monoclinic Ba3 Cu2 P4 [C2/m, monoclinic] | HSE06 (remark: doubtful) | DOS within ~0.2 eV of E$_{F}$: 0.305 states/eV per atom
triclinic C$_{10}$H$_{12}$N$_{2}$Se$_{4}$ [P$\bar{1}$, triclinic] | DD-r²SCANH | computed electronic band gap: 4.37 eV
TlSe-type InGaSe2 [I4/mcm], started as P4/ncc | MACE-MPA-0 (machine-learned potential) | formation energy from the elements: -0.52 eV per atom
monoclinic Pt2 S10 Sn1 V2 [Cm, monoclinic] | r²SCAN+D3(BJ) | magnetization M: 0.14 Bohr magnetons per atom
hexagonal titanium diboride, +1.12% shear deformation between [1$\bar{1}$00] and [11$\bar{2}$0] | HSE06 | DOS within ~0.2 eV of E$_{F}$: 0.099 states/eV per atom | energy relative to the unstrained structure: 1.051 meV atom⁻¹ | shearing stress (τ): 3.600 GPa
CdHgZn2S4 [Pm] | PBEsol | mean atomic volume: 22.0 Å3/atom
LaCo6As2 [P4/mmm] | r²SCAN | DOS within ~0.2 eV of E$_{F}$: 0.783 states/eV per atom | spin polarisation near the Fermi level: -54.27 % | highest spin magnetic moment among all atomic sites: 2.244 Bohr magnetons
tetragonal Mn2 Nb1 Ti1 [P4/mmm, tetragonal] | PBEsol | DOS within ~0.2 eV of E$_{F}$: 0.763 states/eV per atom | spin polarisation near the Fermi level: -8.87 % | highest spin magnetic moment among all atomic sites: 0.280 Bohr magnetons